Calculations on HfBr4 precursor or reactant on a dried a-SiO2 film surface with strained, exposed Si and 1.4 free OH/nm² (coverage 0.69 per nm², intact) with RPBE-D3//r2SCAN+rVV10 (remark: the same calculation in r2SCAN+rVV10 missed its lab check; one small patch, and a learned potential made the glass; the surface is metastable, as it has a lower form; at best metastable, as a reacted form is lower in r2SCAN+rVV10) yield an adsorption energy, negative when adsorption is favourable of -0.95 eV.
With RPA@PBEsol//r2SCAN+rVV10, we obtain for O* on a-HfO2, OH density 6.7 nm⁻² (coverage 0.84 per nm²) (remark: not checked against measurements; one small patch, and a learned potential made the glass; a bond of the surface opens) an adsorption energy, negative when adsorption is favourable of -2.20 eV.